Calculated properties

Within r2SCAN, Ni5GeB (P4/mmm) is found to have a 450 nm reflectance of 58 %, a 550 nm reflectance of 62 %, a 633 nm reflectance of 61 % and a 650 nm reflectance of 61 %. Within r2SCAN, intermetallic Ca3ScAl8 (P3m1, no. 156) is found to have a 450 nm reflectance of 58 %, a 550 nm reflectance of 58 %, a 633 nm reflectance of 56 % and a 650 nm reflectance of 56 %. Within r2SCAN, intermetallic Ca6RhAg5 (Cmmm, no. 65) is found to have a 450 nm reflectance of 58 %, a 550 nm reflectance of 65 %, a 633 nm reflectance of 69 % and a 650 nm reflectance of 70 %. intermetallic Nb6AlSn (Amm2, no. 38) was studied in r2SCAN, where its 450 nm reflectance equals 52 %, its 550 nm reflectance equals 55 %, its 633 nm reflectance equals 58 % and its 650 nm reflectance equals 58 %.